Simulation summary

Within HSE06, the zirconium–zirconium complex (Zr_Al–Zr_Al) in aluminum nitride (AlN) (charge +1, spin 1/2, about Cs symmetry, nucleus: Al with 4 N at 1.85 to 1.90 Å, 3.25 Å from the atom with the most spin) is found to have a quadrupole coupling eQVzz/h of ²⁷Al of -3.62 MHz, a field-gradient asymmetry η of 0.32, a net spin on the atom (in its Voronoi cell) of 0.006 electrons, a net s spin on the atom (in its PAW sphere) of 0.001 electrons, a net p spin on the atom (in its PAW sphere) of 0.002 electrons and a net d spin on the atom (in its PAW sphere) of 0.001 electrons.
The carbon–yttrium complex (C_O–Y_Al) in α-alumina (charge 0, spin 1, about C1 symmetry, nucleus: Al with 5 O at 1.86 to 1.99 Å and 1 C at 1.96 Å, 1.96 Å from the atom with the most spin) was studied in DD-PBE0 on HSE06 geometries, where its quadrupole coupling eQVzz/h of ²⁷Al equals -8.76 MHz and its net spin on the atom (in its Voronoi cell) equals 0.046 electrons.